Computed values

Task: estimate the r²SCAN with spin–orbit coupling result for OsSc<sub>3</sub>C<sub>4</sub> in C2/m, #12 (r2SCAN structure, axes b < c < a).
Answer: resistivity × mean free path (constant MFP, based on direction-averaged conductivity) 32.0 ×10⁻¹⁶ Ω m²

Q: What does r²SCAN with spin–orbit coupling give for tetragonal MoSi<sub>2</sub> (remark: not checked against measurements)?
A: The resistivity–mean free path product for transport along a, constant-λ approximation is 65.0 ×10⁻¹⁶ Ω m², the ρλ along the c axis at constant λ is 50.1 ×10⁻¹⁶ Ω m² and the ρλ averaged over directions at constant λ is 59.1 ×10⁻¹⁶ Ω m².

Task: estimate the LAK result for TlHg<sub>3</sub> in Pm-3m, #221 (r2SCAN structure).
Answer: ρ₀λ figure of merit in the constant-mean-free-path approximation 14.6 ×10⁻¹⁶ Ω m²

Q: What does HSE06 give for Mg2Ir5B2As in P4/mbm (r2SCAN structure)?
A: The resistivity–mean free path product for transport along a, constant-λ approximation is 33.2 ×10⁻¹⁶ Ω m², the ρλ along the c axis at constant λ is 9.07 ×10⁻¹⁶ Ω m² and the resistivity × mean free path (constant MFP, based on direction-averaged conductivity) is 17.6 ×10⁻¹⁶ Ω m².

Task: estimate the LAK result for Lu2Ni2In in P4/mbm (r2SCAN structure).
Answer: resistivity–mean free path product for transport along a, constant-λ approximation 18.8 ×10⁻¹⁶ Ω m², ρλ along the c axis at constant λ 12.6 ×10⁻¹⁶ Ω m² and resistivity × mean free path (constant MFP, based on direction-averaged conductivity) 16.2 ×10⁻¹⁶ Ω m²

Q: What does LAK give for NiLu in Pnma, #62 (r2SCAN structure, axes b < c < a)?
A: The resistivity–mean free path product for transport along a, constant-λ approximation is 12.5 ×10⁻¹⁶ Ω m², the ρ₀λ product along b (constant mean free path approximation) is 10.1 ×10⁻¹⁶ Ω m², the ρλ along the c axis at constant λ is 25.5 ×10⁻¹⁶ Ω m² and the resistivity × mean free path (constant MFP, based on direction-averaged conductivity) is 13.7 ×10⁻¹⁶ Ω m².

Q: What does PBEsol give for Ir (r2SCAN structure)?
A: The ρ₀λ figure of merit in the constant-mean-free-path approximation is 3.70 ×10⁻¹⁶ Ω m².

Q: What does r²SCAN with spin–orbit coupling give for CsCl-type PdLu (r2SCAN structure)?
A: The ρ₀λ figure of merit in the constant-mean-free-path approximation is 8.51 ×10⁻¹⁶ Ω m².

Q: What does PBEsol give for Tl<sub>2</sub>Sr in P6<sub>3</sub>/mmc, #194 (r2SCAN structure)?
A: The resistivity–mean free path product for transport along a, constant-λ approximation is 35.6 ×10⁻¹⁶ Ω m², the ρλ along the c axis at constant λ is 35.8 ×10⁻¹⁶ Ω m² and the resistivity × mean free path (constant MFP, based on direction-averaged conductivity) is 35.7 ×10⁻¹⁶ Ω m².

Q: What does r²SCAN with spin–orbit coupling give for β′-ZnAg in Pm-3m, #221 (remark: not checked against measurements)?
A: The ρ₀λ figure of merit in the constant-mean-free-path approximation is 8.16 ×10⁻¹⁶ Ω m².

Q: What does r²SCAN with spin–orbit coupling give for BeIr<sub>5</sub>Mg<sub>2</sub>B<sub>2</sub> in P4/mbm, #127 (r2SCAN structure)?
A: The resistivity–mean free path product for transport along a, constant-λ approximation is 29.3 ×10⁻¹⁶ Ω m², the ρλ along the c axis at constant λ is 6.82 ×10⁻¹⁶ Ω m² and the resistivity × mean free path (constant MFP, based on direction-averaged conductivity) is 14.0 ×10⁻¹⁶ Ω m².

Q: What does r²SCAN with spin–orbit coupling give for maslovite (PtBiTe) (r2SCAN structure) (remark: without dispersion, so weakly bound layers or chains may lie too far apart)?
A: The ρ₀λ figure of merit in the constant-mean-free-path approximation is 20.2 ×10⁻¹⁶ Ω m².

Q: What does HSE06 give for Heusler InAg<sub>2</sub>La (r2SCAN structure) (remark: the lattice has imaginary phonons at 295 K in one or more functionals)?
A: The ρ₀λ figure of merit in the constant-mean-free-path approximation is 20.1 ×10⁻¹⁶ Ω m².

Q: What does LAK give for gamma-TiCu in P4/nmm (r2SCAN structure)?
A: The resistivity–mean free path product for transport along a, constant-λ approximation is 10.1 ×10⁻¹⁶ Ω m², the ρλ along the c axis at constant λ is 19.8 ×10⁻¹⁶ Ω m² and the resistivity × mean free path (constant MFP, based on direction-averaged conductivity) is 12.0 ×10⁻¹⁶ Ω m².

Q: What does RPBE give for Pt2CuIn in P4/mmm (remark: not checked against measurements)?
A: The resistivity–mean free path product for transport along a, constant-λ approximation is 19.2 ×10⁻¹⁶ Ω m², the ρλ along the c axis at constant λ is 12.1 ×10⁻¹⁶ Ω m² and the ρλ averaged over directions at constant λ is 16.1 ×10⁻¹⁶ Ω m².

Task: estimate the r2SCAN result for Ru<sub>2</sub>Mg<sub>3</sub> in P4<sub>1</sub>32, #213 (r2SCAN structure).
Answer: ρ₀λ figure of merit in the constant-mean-free-path approximation 31.9 ×10⁻¹⁶ Ω m²